- O(2×2)/Ru(0001) surface with hcp-site O at 1/4 ML coverage, surface Ru atom (bonded to H, O and 9 Ru; 1.2 Å below the adsorbate-free surface's top heavy atom; one of 2 alike) beside reacted SiH2I2 (split into HISi (on O and Ru), H (on Ru) and I (on Ru)), coverage 0.99 per nm²: RPBE ΔSCF on r2SCAN+rVV10 geometries (remark: its lab check passed, but had no case like this; other products may be lower) EB(Ru 3d5/2) (EF = 0, calibrated to one experimental line) 280.01 eV, ruthenium 3d5/2 core-electron binding energy shift (ΔCEBE) from the same level in the substrate 0.01 eV